DFT results

r²SCAN predicts that Zn2In3Ga4 in C2/m, No. 12 has a color coordinate L* of 95, a CIELAB a* (+ red, − green) of 0.00, a CIELAB yellow-blue coordinate b* of 0.00 and a chroma C* of 0.00. r²SCAN gives CaCu6Al5 in Fddd, No. 70 a color coordinate L* of 83, a CIELAB a* (+ red, − green) of -2, a CIELAB yellow-blue coordinate b* of 2 and a chroma C* of 2. r²SCAN gives ordered Pd3In0.5Ga0.5 in P4/mmm, No. 123 a color coordinate L* of 85, a CIELAB a* (+ red, − green) of -2, a CIELAB yellow-blue coordinate b* of 6 and a chroma C* of 6. r²SCAN predicts that La2NiAuZn in P21/m, No. 11 has a color coordinate L* of 80, a CIELAB a* (+ red, − green) of -2, a CIELAB yellow-blue coordinate b* of 5 and a chroma C* of 5. r²SCAN gives MgNiRh2 in P4/mmm, No. 123 a color coordinate L* of 85, a CIELAB a* (+ red, − green) of 2, a CIELAB yellow-blue coordinate b* of 2 and a chroma C* of 3. r²SCAN+rVV10 predicts that tantalum(IV) telluride in C2/m, No. 12 has a color coordinate L* of 68, a CIELAB a* (+ red, − green) of -2, a CIELAB yellow-blue coordinate b* of -1 and a chroma C* of 2. r²SCAN predicts that Nb3Ir4Zn in P4/mmm, No. 123 has a color coordinate L* of 80, a CIELAB a* (+ red, − green) of -2, a CIELAB yellow-blue coordinate b* of -1 and a chroma C* of 2. r²SCAN gives La2Pd5Si2 in P4/mmm a color coordinate L* of 80, a CIELAB a* (+ red, − green) of -3, a CIELAB yellow-blue coordinate b* of 11 and a chroma C* of 11. r²SCAN gives La3ScZn4 in P4/mmm a color coordinate L* of 81, a CIELAB a* (+ red, − green) of 2, a CIELAB yellow-blue coordinate b* of -3 and a chroma C* of 3. r²SCAN gives SrAg2ZnAl in Imm2, No. 44 a color coordinate L* of 90, a CIELAB a* (+ red, − green) of -2, a CIELAB yellow-blue coordinate b* of 4 and a chroma C* of 5. r²SCAN predicts that CaNi2Ga in R-3m, No. 166 has a color coordinate L* of 74, a CIELAB a* (+ red, − green) of 3, a CIELAB yellow-blue coordinate b* of -3 and a chroma C* of 4. r²SCAN predicts that CrCoNiGa in F-43m has a color coordinate L* of 81, a CIELAB a* (+ red, − green) of -5, a CIELAB yellow-blue coordinate b* of 8 and a chroma C* of 9. r²SCAN gives Sr2Ni2In in Immm, No. 71 a color coordinate L* of 79, a CIELAB a* (+ red, − green) of 2, a CIELAB yellow-blue coordinate b* of -1 and a chroma C* of 2. r²SCAN gives RhAuBi2 in P-3m1, No. 164 a color coordinate L* of 84, a CIELAB a* (+ red, − green) of -1, a CIELAB yellow-blue coordinate b* of 4 and a chroma C* of 4. r²SCAN gives LaIrPF in P4/nmm, No. 129 a color coordinate L* of 71, a CIELAB a* (+ red, − green) of 0.00, a CIELAB yellow-blue coordinate b* of -1 and a chroma C* of 1. r²SCAN gives MgInF6 in Fm-3m, No. 225 a color coordinate L* of 3, a CIELAB a* (+ red, − green) of 0.00, a CIELAB yellow-blue coordinate b* of -8 and a chroma C* of 8. r²SCAN gives cubic rhenium(VI) oxide a color coordinate L* of 77, a CIELAB a* (+ red, − green) of 31, a CIELAB yellow-blue coordinate b* of 71 and a chroma C* of 78. r²SCAN gives Pd3CuZn4 in P4/mmm a color coordinate L* of 84, a CIELAB a* (+ red, − green) of 3, a CIELAB yellow-blue coordinate b* of 13 and a chroma C* of 13. r²SCAN gives Sc2Rh3Ir3 in Pmmm, No. 47 a color coordinate L* of 88, a CIELAB a* (+ red, − green) of -4, a CIELAB yellow-blue coordinate b* of 17 and a chroma C* of 17. r²SCAN predicts that CaCuAl2 in Cmcm, No. 63 has a color coordinate L* of 79, a CIELAB a* (+ red, − green) of -1, a CIELAB yellow-blue coordinate b* of -1 and a chroma C* of 2. r²SCAN predicts that Dy3Tl5 in Cmcm, No. 63 has a color coordinate L* of 81, a CIELAB a* (+ red, − green) of 1, a CIELAB yellow-blue coordinate b* of 2 and a chroma C* of 2. r²SCAN predicts that BaMgPd2Zn2 in P-3m1, No. 164 has a color coordinate L* of 86, a CIELAB a* (+ red, − green) of 1, a CIELAB yellow-blue coordinate b* of 13 and a chroma C* of 13. r²SCAN gives SrCa2In2Ge in Cmcm, No. 63 a color coordinate L* of 74, a CIELAB a* (+ red, − green) of 1, a CIELAB yellow-blue coordinate b* of -1 and a chroma C* of 1. r²SCAN gives Y3Rh2IrIn3 in P-62m, No. 189 a color coordinate L* of 74, a CIELAB a* (+ red, − green) of -1, a CIELAB yellow-blue coordinate b* of -5 and a chroma C* of 6. r²SCAN predicts that La2NiCu3Ge4 in P-4m2, No. 115 has a color coordinate L* of 76, a CIELAB a* (+ red, − green) of 0.00, a CIELAB yellow-blue coordinate b* of 2 and a chroma C* of 2. r²SCAN predicts that Sc6Mg2N in Fm-3m has a color coordinate L* of 77, a CIELAB a* (+ red, − green) of 6, a CIELAB yellow-blue coordinate b* of 13 and a chroma C* of 14. r²SCAN gives SrCuSn3 in I4mm, No. 107 a color coordinate L* of 81, a CIELAB a* (+ red, − green) of 1, a CIELAB yellow-blue coordinate b* of -2 and a chroma C* of 2. r²SCAN predicts that BaPd3Sb in Imma, No. 74 has a color coordinate L* of 75, a CIELAB a* (+ red, − green) of 5, a CIELAB yellow-blue coordinate b* of -2 and a chroma C* of 5. r²SCAN gives Pr2Rh3Ge in R-3m, No. 166 a color coordinate L* of 80, a CIELAB a* (+ red, − green) of 2, a CIELAB yellow-blue coordinate b* of 3 and a chroma C* of 3. r²SCAN predicts that CaRu2GeC in Cmcm, No. 63 has a color coordinate L* of 72, a CIELAB a* (+ red, − green) of 2, a CIELAB yellow-blue coordinate b* of 0.00 and a chroma C* of 3. r²SCAN gives Ag7Ga5 in C2/m a color coordinate L* of 89, a CIELAB a* (+ red, − green) of 0.00, a CIELAB yellow-blue coordinate b* of 0.00 and a chroma C* of 0.00. r²SCAN predicts that TiAlSi in Cmcm, No. 63 has a color coordinate L* of 76, a CIELAB a* (+ red, − green) of 0.00, a CIELAB yellow-blue coordinate b* of 0.00 and a chroma C* of 1.